| crystal | symmetry | method | result |
|---|---|---|---|
| Ca4NH5 | Immm | r²SCAN | average Bader charge of Ca 1.46 e; average Bader charge of N -1.99 e; average Bader charge of H -0.77 e |
| GePtS$_{3}$ | C2/m, no. 12 | r2SCAN+rVV10 | average Bader charge of Pt 0.28 e; average Bader charge of Ge 1.37 e; average Bader charge of S -0.55 e |
| InMgPt$_{4}$Sc$_{2}$ | P4/mmm, no. 123 | r²SCAN | average Bader charge of Sc 1.70 e; average Bader charge of Mg 1.62 e; average Bader charge of Pt -1.43 e; average Bader charge of In 0.72 e |
| C$_{2}$FeNp | Amm2, no. 38 | r²SCAN | average Bader charge of Np 1.68 e; average Bader charge of Fe 0.43 e; average Bader charge of C -1.05 e |
| FeMnSi$_{2}$Y$_{2}$ | P$\bar{4}$m2, no. 115 | r²SCAN | average Bader charge of Y 1.53 e; average Bader charge of Mn 0.28 e; average Bader charge of Fe -0.10 e; average Bader charge of Si -1.62 e |
| monoclinic ilvaite CaFe$_{3}$HO$_{9}$Si$_{2}$ | - | r2SCAN+U | average Bader charge of Ca 1.64 e; average Bader charge of Fe 1.64 e; average Bader charge of H 0.64 e; average Bader charge of Si 3.31 e; average Bader charge of O -1.54 e |
| O$_{9}$Os$_{2}$Sr$_{3}$ | R$\bar{3}$m, no. 166 | r²SCAN | average Bader charge of Sr 1.66 e; average Bader charge of Os 2.51 e; average Bader charge of O -1.11 e |
| AuLa$_{2}$Te$_{4}$ | P2$_{1}$/m, no. 11 | r2SCAN+rVV10 | average Bader charge of La 1.72 e; average Bader charge of Au -0.41 e; average Bader charge of Te -0.76 e |
| BaCoO$_{6}$Te | C2, no. 5 | r2SCAN+U | average Bader charge of Ba 1.71 e; average Bader charge of Co 1.69 e; average Bader charge of Te 3.39 e; average Bader charge of O -1.13 e |
| Al$_{3}$Co$_{3}$Si | R$\bar{3}$m, no. 166 | r²SCAN | average Bader charge of Co -1.91 e; average Bader charge of Al 1.97 e; average Bader charge of Si -0.18 e |
| Al$_{2}$SrZn$_{3}$ | Cmcm, no. 63 | r²SCAN | average Bader charge of Sr 1.34 e; average Bader charge of Zn -0.95 e; average Bader charge of Al 0.75 e |
| NbTe$_{3}$Zr | C2/m, no. 12 | r2SCAN+rVV10 | average Bader charge of Zr 1.61 e; average Bader charge of Nb 0.95 e; average Bader charge of Te -0.85 e |
| Pt4Ge2Bi3 | C2/m | r²SCAN | average Bader charge of Pt -0.77 e; average Bader charge of Ge 0.59 e; average Bader charge of Bi 0.63 e |
| Ag$_{2}$CaF$_{5}$ | Pbcn, no. 60 | r²SCAN | average Bader charge of Ag 1.03 e; average Bader charge of Ca 1.66 e; average Bader charge of F -0.74 e |
| Sr2MgRh2 | P4/mbm | r²SCAN | average Bader charge of Sr 1.22 e; average Bader charge of Mg 1.16 e; average Bader charge of Rh -1.80 e |
| H$_{6}$LiN$_{3}$Na$_{2}$ | P4$_{2}$/m, no. 84 | r²SCAN | average Bader charge of Na 0.86 e; average Bader charge of Li 0.88 e; average Bader charge of N -1.44 e; average Bader charge of H 0.29 e |